Relaxed structures from a DFT study of an adatom of N on free-standing monolayer MoSi2N4

They can include metastable forms and reference structures, such as a clean host or a free molecule. Learned potentials proposed many of the starting structures, and made any amorphous part.

A slab (Mo36N145Si72, charge -2, net moment 1 μB), relaxed in HSE06:
253
Lattice="17.2989 0 0 -8.6494 14.9813 0 0 0 23" pbc="T T F"
N 1.43 0.834 7.847
N 4.313 0.833 7.82
N 7.203 0.831 7.802
N 10.093 0.832 7.806
N 12.98 0.833 7.829
N -0.004 3.319 7.847
N 2.874 3.324 7.821
N 5.759 3.326 7.796
N 8.647 3.326 7.789
N 11.535 3.327 7.801
N 14.419 3.322 7.833
N -1.442 5.815 7.825
N 1.436 5.816 7.82
N 4.318 5.822 7.796
N 7.204 5.824 7.784
N 10.092 5.825 7.784
N 12.978 5.822 7.802
N -2.882 8.32 7.808
N -0.001 8.317 7.813
N 2.879 8.319 7.802
N 5.762 8.322 7.789
N 8.649 8.324 7.785
N 11.535 8.324 7.79
N -4.327 10.823 7.808
N -1.443 10.819 7.81
N 1.442 10.82 7.809
N 4.325 10.822 7.806
N 7.207 10.823 7.802
N 10.089 10.825 7.802
N -5.776 13.322 7.825
N -2.889 13.319 7.812
N 0 13.317 7.809
N 2.888 13.32 7.817
N 5.77 13.322 7.829
N 8.645 13.323 7.833
N 15.857 0.832 7.857
Si 2.874 1.664 8.348
Si 5.76 1.663 8.317
Si 8.647 1.663 8.31
Si 11.534 1.665 8.324
Si 1.436 4.154 8.348
Si 4.318 4.158 8.315
Si 7.204 4.159 8.3
Si 10.09 4.16 8.3
Si 12.975 4.159 8.323
Si -2.882 6.654 8.324
Si -0.002 6.652 8.333
Si 2.879 6.654 8.317
Si 5.762 6.656 8.3
Si 8.647 6.657 8.294
Si 11.534 6.658 8.301
Si -4.325 9.155 8.314
Si -1.442 9.153 8.323
Si 1.44 9.153 8.32
Si 4.322 9.154 8.31
Si 7.206 9.155 8.3
Si 10.091 9.156 8.301
Si -5.77 11.655 8.324
Si -2.886 11.653 8.323
Si 0 11.652 8.322
Si 2.885 11.653 8.323
Si 5.767 11.654 8.324
Si 8.648 11.654 8.324
Si -1.444 14.149 8.32
Si 1.443 14.15 8.323
Si -4.332 14.151 8.333
Si 4.328 14.151 8.34
Si -0.005 1.662 8.381
Si 14.417 1.664 8.363
Si -1.443 4.154 8.356
Si -7.215 14.152 8.356
Si 7.207 14.15 8.363
N 5.761 1.664 10.043
N 8.645 1.661 10.036
N 4.317 4.157 10.041
N 7.204 4.157 10.026
N 10.085 4.161 10.025
N 12.973 4.159 10.048
N 2.88 6.654 10.043
N 5.76 6.657 10.026
N 8.644 6.655 10.019
N 11.535 6.662 10.026
N -4.324 9.156 10.041
N -1.439 9.153 10.05
N 1.44 9.157 10.047
N 4.319 9.153 10.036
N 7.205 9.15 10.026
N 10.095 9.156 10.026
N -2.884 11.656 10.05
N 0 11.652 10.049
N 2.887 11.654 10.05
N 8.647 11.652 10.049
N -1.441 14.148 10.047
N 1.445 14.152 10.05
N -0.013 1.657 10.113
N 2.867 1.665 10.075
N 11.537 1.664 10.05
N 14.418 1.664 10.091
N -1.439 4.148 10.082
N 1.433 4.147 10.075
N -2.88 6.657 10.051
N -0.003 6.651 10.059
N -5.766 11.656 10.051
N 5.768 11.656 10.051
N -4.333 14.15 10.059
N -7.219 14.158 10.083
N 4.333 14.153 10.067
N 7.209 14.152 10.092
Mo 2.88 0.002 11.302
Mo 5.766 0 11.279
Mo 8.649 0.001 11.274
Mo 11.533 0.002 11.285
Mo 14.413 -0.001 11.323
Mo 1.427 2.489 11.337
Mo 4.323 2.498 11.279
Mo 7.206 2.497 11.263
Mo 10.085 2.5 11.264
Mo 12.966 2.502 11.293
Mo 15.852 2.491 11.341
Mo 0 4.99 11.302
Mo 2.883 4.992 11.279
Mo 5.764 4.993 11.259
Mo 8.643 4.993 11.251
Mo 11.521 5 11.254
Mo 14.413 4.994 11.29
Mo -4.326 7.491 11.27
Mo -1.442 7.49 11.284
Mo 1.442 7.49 11.279
Mo 4.324 7.489 11.264
Mo 7.204 7.485 11.251
Mo 10.087 7.488 11.25
Mo -5.766 9.986 11.27
Mo -2.882 9.988 11.277
Mo 0.001 9.988 11.278
Mo 2.884 9.987 11.274
Mo 5.766 9.981 11.265
Mo 8.649 9.975 11.255
Mo -4.325 12.485 11.284
Mo -1.44 12.485 11.278
Mo 1.444 12.486 11.28
Mo 4.327 12.484 11.285
Mo 7.208 12.475 11.294
Mo 10.09 12.482 11.29
Mo 8.642 14.98 11.341
N 2.905 1.67 12.523
N 5.773 1.671 12.5
N 8.644 1.669 12.496
N 11.514 1.673 12.505
N -1.441 4.17 12.541
N 1.457 4.178 12.524
N 4.333 4.166 12.5
N 7.209 4.164 12.487
N 10.077 4.171 12.484
N 12.937 4.188 12.49
N -2.889 6.665 12.511
N 0.002 6.665 12.517
N 2.892 6.662 12.501
N 5.768 6.658 12.487
N 8.643 6.654 12.478
N 11.521 6.663 12.485
N 4.326 9.148 12.496
N 7.21 9.139 12.484
N 10.089 9.143 12.485
N -4.328 9.153 12.501
N -1.438 9.158 12.508
N 1.444 9.159 12.506
N -5.763 11.644 12.511
N 2.886 11.649 12.509
N 5.764 11.633 12.505
N 8.654 11.606 12.491
N -2.88 11.654 12.508
N 0.001 11.652 12.508
N -7.2 14.145 12.541
N -4.318 14.147 12.517
N 4.318 14.145 12.524
N -1.437 14.15 12.506
N 1.44 14.153 12.509
N -0.041 1.641 12.627
N 14.393 1.675 12.562
N 7.206 14.126 12.562
Si 5.779 1.667 14.231
Si 8.644 1.668 14.225
Si 11.503 1.677 14.235
Si 4.337 4.169 14.231
Si 7.207 4.164 14.216
Si 10.073 4.171 14.213
Si 12.918 4.245 14.217
Si -2.879 6.669 14.244
Si 2.891 6.669 14.231
Si 5.768 6.656 14.216
Si 8.644 6.655 14.207
Si 11.517 6.681 14.213
Si 4.325 9.149 14.226
Si 7.208 9.135 14.214
Si 10.103 9.13 14.213
Si -4.318 9.159 14.232
Si -1.435 9.161 14.239
Si 1.446 9.161 14.237
Si -5.754 11.65 14.244
Si 5.763 11.621 14.235
Si 8.694 11.562 14.217
Si -2.874 11.655 14.239
Si 0.007 11.656 14.238
Si 2.889 11.657 14.241
Si -1.434 14.15 14.237
Si 1.449 14.152 14.241
Si 2.914 1.675 14.258
Si 14.302 1.823 14.303
Si -1.427 4.163 14.289
Si 1.466 4.183 14.258
Si 0.007 6.667 14.25
Si 7.289 13.972 14.303
Si -7.199 14.16 14.289
Si -4.314 14.151 14.25
Si 4.342 14.159 14.256
Si -0.047 1.637 14.448
N 7.216 0.834 14.741
N 10.072 0.837 14.744
N 5.778 3.334 14.734
N 8.642 3.334 14.728
N 11.504 3.353 14.726
N 14.326 3.502 14.731
N 4.335 5.834 14.734
N 7.208 5.826 14.723
N 10.081 5.835 14.72
N 12.944 5.888 14.738
N -2.877 8.336 14.745
N 0.007 8.337 14.749
N 2.888 8.329 14.741
N 5.767 8.314 14.728
N 8.652 8.31 14.72
N 11.537 8.326 14.733
N -4.31 10.818 14.745
N -1.433 10.825 14.747
N 1.447 10.825 14.747
N 4.32 10.801 14.744
N 7.214 10.784 14.726
N 10.13 10.763 14.738
N 8.755 13.153 14.731
N -2.867 13.316 14.749
N 0.007 13.319 14.747
N 1.534 0.85 14.784
N 4.363 0.835 14.75
N 12.92 0.847 14.753
N 2.916 3.348 14.75
N 0.061 3.4 14.784
N -1.436 5.855 14.759
N 1.463 5.857 14.75
N -5.738 13.307 14.759
N 2.888 13.319 14.751
N 5.752 13.263 14.753
N 16.364 0.293 15.216
N 15.643 1.539 15.215

A slab (Mo36N145Si72, charge -2, net moment 1 μB), relaxed in HSE06:
253
Lattice="17.2989 0 0 -8.6494 14.9813 0 0 0 23" pbc="T T F"
N 1.441 0.838 6.787
N 4.324 0.831 6.811
N 7.207 0.831 6.813
N 10.09 0.831 6.811
N 12.974 0.831 6.812
N 15.857 0.831 6.81
N 0 3.33 6.808
N 2.883 3.33 6.809
N 5.765 3.327 6.812
N 8.649 3.328 6.811
N 11.532 3.328 6.81
N 14.416 3.328 6.811
N -1.442 5.825 6.81
N 1.441 5.826 6.81
N 4.324 5.825 6.811
N 7.207 5.825 6.81
N 10.091 5.825 6.81
N 12.974 5.825 6.81
N -2.883 8.322 6.81
N 0 8.322 6.81
N 2.883 8.322 6.81
N 5.766 8.322 6.81
N 8.649 8.322 6.81
N 11.532 8.322 6.81
N -4.323 10.818 6.807
N -1.441 10.819 6.81
N 1.441 10.819 6.81
N 4.324 10.819 6.81
N 7.206 10.818 6.808
N 10.091 10.819 6.809
N -5.761 13.313 6.787
N -2.882 13.315 6.809
N 0 13.316 6.812
N 2.883 13.316 6.811
N 5.765 13.315 6.809
N 8.643 13.313 6.787
Si 0.003 1.662 7.325
Si 2.88 1.662 7.325
Si 5.762 1.662 7.327
Si 8.647 1.663 7.322
Si 11.534 1.663 7.322
Si 14.419 1.662 7.326
Si -1.44 4.159 7.323
Si 1.441 4.159 7.323
Si 4.322 4.159 7.324
Si 7.206 4.16 7.322
Si 10.091 4.16 7.321
Si 12.975 4.16 7.321
Si -2.883 6.658 7.321
Si 0 6.657 7.321
Si 2.882 6.657 7.321
Si 5.765 6.658 7.321
Si 8.649 6.659 7.321
Si 11.532 6.659 7.321
Si -4.325 9.157 7.322
Si -1.442 9.155 7.321
Si 1.441 9.155 7.321
Si 4.325 9.155 7.321
Si 7.208 9.157 7.322
Si 10.091 9.158 7.324
Si -5.766 11.654 7.323
Si -2.885 11.652 7.323
Si -0.001 11.652 7.322
Si 2.884 11.652 7.322
Si 5.768 11.652 7.323
Si 8.649 11.654 7.323
Si -7.208 14.148 7.286
Si -4.328 14.146 7.326
Si -1.445 14.147 7.325
Si 1.441 14.148 7.322
Si 4.327 14.147 7.324
Si 7.21 14.147 7.325
N 0.005 1.665 9.048
N 2.877 1.665 9.049
N 11.533 1.663 9.05
N -1.44 4.159 9.05
N 7.206 4.16 9.05
N 10.09 4.16 9.049
N 12.975 4.16 9.049
N -2.883 6.658 9.048
N 0 6.658 9.049
N 2.882 6.658 9.049
N 5.765 6.658 9.049
N 8.649 6.658 9.049
N 11.532 6.658 9.049
N -4.325 9.156 9.049
N -1.441 9.155 9.049
N 1.441 9.155 9.049
N 4.324 9.155 9.049
N 7.208 9.157 9.049
N -5.763 11.656 9.046
N 0 11.651 9.05
N 2.883 11.651 9.05
N 8.646 11.656 9.047
N -7.208 14.149 9
N -4.328 14.143 9.049
N 7.21 14.143 9.049
N 5.763 1.662 9.053
N 8.648 1.663 9.05
N 14.418 1.662 9.052
N 1.441 4.161 9.05
N 4.323 4.159 9.051
N 10.091 9.157 9.05
N -2.884 11.652 9.05
N 5.766 11.652 9.05
N -1.445 14.147 9.052
N 1.441 14.147 9.05
N 4.327 14.147 9.051
Mo -1.437 2.491 10.285
Mo 1.441 2.492 10.287
Mo 4.319 2.491 10.286
Mo 7.204 2.494 10.282
Mo 10.091 2.495 10.281
Mo 12.977 2.494 10.282
Mo -2.882 4.992 10.28
Mo 0 4.992 10.282
Mo 2.882 4.992 10.282
Mo 5.764 4.992 10.281
Mo 8.648 4.993 10.28
Mo 11.533 4.993 10.28
Mo -4.325 7.492 10.28
Mo -1.442 7.49 10.281
Mo 1.441 7.49 10.281
Mo 4.324 7.49 10.281
Mo 7.208 7.492 10.28
Mo 10.091 7.493 10.281
Mo -5.769 9.993 10.283
Mo -2.885 9.988 10.281
Mo 0 9.987 10.282
Mo 2.883 9.987 10.282
Mo 5.767 9.988 10.282
Mo 8.651 9.993 10.284
Mo -7.208 12.516 10.27
Mo -4.33 12.486 10.286
Mo -1.444 12.483 10.283
Mo 1.441 12.483 10.282
Mo 4.327 12.484 10.283
Mo 7.213 12.486 10.286
Mo -8.621 14.964 10.272
Mo -5.795 14.964 10.273
Mo -2.892 14.978 10.287
Mo -0.003 14.979 10.282
Mo 2.885 14.979 10.282
Mo 5.774 14.978 10.287
N -7.208 14.148 11.423
N 0.012 1.653 11.522
N 2.869 1.652 11.524
N 5.763 1.662 11.514
N 8.649 1.663 11.512
N 11.533 1.663 11.512
N 14.418 1.662 11.513
N -1.442 4.162 11.511
N 1.441 4.163 11.512
N 4.324 4.162 11.512
N 7.207 4.161 11.511
N 10.091 4.16 11.511
N 12.974 4.161 11.511
N -2.884 6.658 11.511
N 0 6.659 11.512
N 2.883 6.659 11.513
N 5.766 6.658 11.511
N 8.649 6.658 11.511
N 11.533 6.658 11.51
N -4.325 9.154 11.51
N -1.442 9.154 11.512
N 1.441 9.155 11.513
N 4.324 9.155 11.512
N 7.208 9.155 11.511
N 10.091 9.157 11.512
N -2.882 11.65 11.512
N -5.772 11.667 11.519
N 0 11.651 11.513
N 2.883 11.651 11.513
N 5.765 11.65 11.513
N 8.655 11.669 11.521
N -4.345 14.141 11.526
N -1.442 14.147 11.513
N 1.441 14.148 11.512
N 4.325 14.148 11.513
N 7.228 14.142 11.525
Si 5.748 1.653 13.25
Si 8.644 1.66 13.245
Si 11.537 1.66 13.245
Si 14.432 1.654 13.249
Si -1.434 4.152 13.245
Si 4.316 4.151 13.246
Si 7.202 4.158 13.244
Si 10.09 4.16 13.243
Si 12.979 4.158 13.244
Si -2.883 6.659 13.244
Si 0 6.654 13.246
Si 2.883 6.655 13.246
Si 5.766 6.659 13.245
Si 8.649 6.663 13.244
Si 11.532 6.663 13.243
Si -4.331 9.168 13.244
Si -1.446 9.158 13.246
Si 1.442 9.155 13.246
Si 4.329 9.158 13.246
Si 7.214 9.17 13.245
Si 10.091 9.172 13.247
Si -0.004 11.653 13.247
Si 2.888 11.653 13.247
Si -1.458 14.145 13.247
Si 1.442 14.147 13.246
Si 4.342 14.145 13.247
Si 0.029 1.626 13.263
Si 2.851 1.625 13.267
Si 1.441 4.148 13.25
Si -5.789 11.701 13.26
Si -2.898 11.659 13.25
Si 5.781 11.66 13.251
Si 8.673 11.707 13.263
Si -4.385 14.137 13.272
Si 7.271 14.137 13.271
N 7.204 0.831 13.747
N 10.091 0.832 13.747
N 12.977 0.832 13.746
N -0.002 3.325 13.738
N 2.884 3.325 13.74
N 5.765 3.326 13.746
N 8.649 3.328 13.746
N 11.533 3.328 13.746
N 14.416 3.326 13.745
N -1.443 5.824 13.746
N 1.441 5.824 13.748
N 4.326 5.825 13.747
N 7.208 5.825 13.746
N 10.091 5.825 13.746
N 12.973 5.825 13.746
N -2.886 8.323 13.746
N -0.001 8.323 13.748
N 2.884 8.323 13.748
N 5.77 8.324 13.746
N 8.651 8.324 13.745
N 11.531 8.324 13.745
N -4.333 10.822 13.738
N -1.445 10.82 13.748
N 1.442 10.821 13.748
N 4.328 10.821 13.748
N 7.217 10.824 13.739
N -2.891 13.319 13.741
N -0.002 13.318 13.747
N 2.886 13.318 13.747
N 5.776 13.32 13.741
N 4.319 0.828 13.751
N 15.862 0.829 13.751
N 1.438 0.854 13.84
N 10.091 10.822 13.751
N -5.765 13.304 13.843
N 8.653 13.311 13.844
Si -7.195 14.182 14.562
N -7.148 14.332 16.213

A slab (Mo36N145Si72, charge +1, net moment 2 μB), relaxed in rev-vdW-DF2:
253
Lattice="17.4158 0 0 -8.7079 15.0825 0 0 0 23" pbc="T T F"
N 1.452 0.838 7.269
N 4.354 0.838 7.273
N 7.257 0.838 7.273
N 10.159 0.838 7.273
N 13.061 0.838 7.269
N 15.965 0.838 7.269
N 0.001 3.353 7.269
N 2.903 3.352 7.272
N 5.805 3.352 7.272
N 8.708 3.352 7.272
N 11.61 3.352 7.272
N 14.513 3.353 7.269
N -1.451 5.867 7.27
N 1.452 5.865 7.273
N 4.354 5.865 7.272
N 7.257 5.866 7.272
N 10.159 5.865 7.272
N 13.062 5.865 7.273
N -2.903 8.379 7.272
N 0 8.379 7.272
N 2.903 8.379 7.273
N 5.806 8.379 7.272
N 8.708 8.379 7.272
N 11.61 8.379 7.273
N -4.354 10.893 7.272
N -1.451 10.893 7.272
N 1.451 10.893 7.272
N 4.354 10.893 7.273
N 7.257 10.893 7.272
N 10.159 10.893 7.273
N -5.804 13.406 7.27
N -2.902 13.407 7.272
N 0 13.407 7.272
N 2.902 13.406 7.27
N 5.805 13.406 7.269
N 8.708 13.406 7.269
Si 0.001 1.677 7.758
Si 2.904 1.677 7.764
Si 5.806 1.677 7.766
Si 8.707 1.677 7.766
Si 11.609 1.677 7.764
Si 14.512 1.677 7.758
Si -1.451 4.191 7.759
Si 1.453 4.19 7.764
Si 4.355 4.19 7.766
Si 7.257 4.19 7.766
Si 10.158 4.19 7.766
Si 13.061 4.19 7.764
Si -2.903 6.704 7.765
Si 0 6.704 7.765
Si 2.904 6.704 7.766
Si 5.806 6.703 7.766
Si 8.707 6.703 7.766
Si 11.61 6.704 7.766
Si -4.354 9.217 7.766
Si -1.451 9.217 7.765
Si 1.452 9.217 7.766
Si 4.354 9.216 7.766
Si 7.257 9.216 7.766
Si 10.159 9.216 7.766
Si -5.805 11.73 7.765
Si -2.902 11.731 7.765
Si 0 11.731 7.766
Si 2.902 11.73 7.765
Si 5.805 11.73 7.764
Si 8.708 11.73 7.764
Si -7.255 14.244 7.759
Si -4.353 14.245 7.765
Si -1.451 14.245 7.766
Si 1.45 14.245 7.765
Si 4.353 14.244 7.759
Si 7.257 14.243 7.758
N 0.003 1.678 9.507
N 2.901 1.679 9.513
N 5.805 1.677 9.513
N 8.708 1.677 9.513
N 11.612 1.679 9.513
N 14.51 1.678 9.507
N -1.451 4.191 9.507
N 1.453 4.187 9.513
N 4.354 4.19 9.513
N 7.257 4.19 9.513
N 10.159 4.19 9.513
N 13.06 4.187 9.513
N -2.903 6.703 9.512
N 0.001 6.703 9.512
N 2.904 6.703 9.513
N 5.806 6.703 9.513
N 8.708 6.703 9.513
N 11.61 6.703 9.513
N -4.355 9.217 9.513
N -1.451 9.217 9.512
N 1.452 9.217 9.513
N 4.355 9.217 9.513
N 7.257 9.217 9.513
N 10.158 9.217 9.513
N -5.806 11.731 9.512
N -2.903 11.731 9.512
N 0.001 11.731 9.512
N 2.904 11.731 9.512
N 5.808 11.731 9.513
N 8.705 11.731 9.513
N -7.256 14.244 9.508
N -4.354 14.246 9.512
N -1.451 14.246 9.513
N 1.452 14.246 9.512
N 4.353 14.244 9.508
N 7.257 14.241 9.507
Mo -1.451 2.518 10.745
Mo -8.705 15.081 10.745
Mo 5.802 15.081 10.745
Mo 2.904 0.001 10.756
Mo 5.806 0.001 10.758
Mo 8.708 0.001 10.758
Mo 11.61 0.001 10.756
Mo 1.453 2.515 10.761
Mo 4.355 2.515 10.759
Mo 7.257 2.515 10.759
Mo 10.158 2.515 10.759
Mo 13.06 2.515 10.761
Mo -2.904 5.028 10.756
Mo 0.001 5.028 10.756
Mo 2.904 5.028 10.759
Mo 5.806 5.028 10.759
Mo 8.707 5.028 10.759
Mo 11.609 5.028 10.759
Mo -4.355 7.541 10.758
Mo -1.451 7.541 10.757
Mo 1.452 7.541 10.758
Mo 4.355 7.541 10.759
Mo 7.257 7.541 10.759
Mo 10.159 7.541 10.759
Mo -5.806 10.055 10.758
Mo -2.903 10.055 10.758
Mo 0 10.055 10.758
Mo 2.903 10.055 10.758
Mo 5.806 10.054 10.759
Mo 8.708 10.054 10.759
Mo -7.257 12.568 10.756
Mo -4.354 12.569 10.757
Mo -1.451 12.569 10.758
Mo 1.452 12.569 10.757
Mo 4.354 12.568 10.756
Mo 7.257 12.567 10.761
N -0.026 1.661 12
N 2.904 1.675 12.006
N 5.806 1.676 12.004
N 8.708 1.676 12.004
N 11.609 1.675 12.006
N 14.54 1.661 12
N -1.451 4.186 11.999
N 1.451 4.191 12.006
N 4.355 4.19 12.005
N 7.257 4.19 12.005
N 10.158 4.19 12.005
N 13.062 4.191 12.006
N -2.903 6.702 12.003
N 0 6.702 12.003
N 2.903 6.704 12.004
N 5.806 6.703 12.005
N 8.708 6.703 12.005
N 11.61 6.704 12.004
N -4.354 9.217 12.004
N -1.451 9.217 12.003
N 1.452 9.217 12.004
N 4.354 9.217 12.004
N 7.257 9.216 12.005
N 10.159 9.217 12.004
N -5.806 11.731 12.003
N -2.903 11.731 12.003
N 0 11.731 12.003
N 2.904 11.731 12.003
N 5.804 11.73 12.006
N 8.709 11.73 12.006
N -7.26 14.247 11.999
N -4.355 14.246 12.003
N -1.451 14.245 12.003
N 1.452 14.246 12.003
N 4.357 14.247 11.999
N 7.257 14.275 12
Si 0.094 1.73 13.698
Si 2.927 1.681 13.749
Si 5.811 1.677 13.749
Si 8.702 1.677 13.749
Si 11.587 1.681 13.749
Si 14.42 1.73 13.698
Si -1.451 4.202 13.737
Si 1.468 4.208 13.749
Si 4.361 4.194 13.75
Si 7.257 4.191 13.75
Si 10.152 4.194 13.75
Si 13.046 4.208 13.749
Si -2.904 6.709 13.747
Si 0.001 6.709 13.747
Si 2.906 6.708 13.749
Si 5.807 6.703 13.75
Si 8.707 6.703 13.75
Si 11.607 6.708 13.749
Si -4.353 9.218 13.748
Si -1.451 9.219 13.748
Si 1.451 9.218 13.748
Si 4.352 9.212 13.749
Si 7.257 9.209 13.75
Si 10.161 9.212 13.749
Si -5.801 11.727 13.747
Si -2.901 11.73 13.748
Si -0.001 11.73 13.748
Si 2.898 11.727 13.747
Si 5.798 11.708 13.749
Si 8.716 11.708 13.749
Si 7.257 14.137 13.698
Si -7.246 14.239 13.737
Si -4.349 14.243 13.747
Si -1.451 14.244 13.748
Si 1.446 14.243 13.747
Si 4.343 14.239 13.737
N 1.461 0.838 14.247
N 4.361 0.836 14.249
N 7.257 0.837 14.247
N 10.152 0.836 14.249
N 13.052 0.838 14.247
N 0.005 3.36 14.247
N 2.906 3.354 14.248
N 5.807 3.352 14.247
N 8.707 3.352 14.247
N 11.607 3.354 14.248
N 14.508 3.36 14.247
N -1.451 5.865 14.244
N 1.453 5.873 14.249
N 4.355 5.867 14.247
N 7.257 5.866 14.247
N 10.159 5.867 14.247
N 13.06 5.873 14.249
N -2.902 8.38 14.245
N -0.001 8.38 14.245
N 2.901 8.38 14.247
N 5.804 8.378 14.247
N 8.709 8.378 14.247
N 11.612 8.38 14.247
N -4.353 10.893 14.245
N -1.451 10.893 14.245
N 1.45 10.893 14.245
N 4.349 10.888 14.249
N 7.257 10.889 14.248
N 10.165 10.888 14.249
N -5.805 13.407 14.244
N -2.902 13.406 14.245
N -0.001 13.406 14.245
N 2.903 13.407 14.244
N 5.8 13.398 14.247
N 8.713 13.398 14.247
N 15.965 0.838 14.346
N 15.965 0.838 15.731
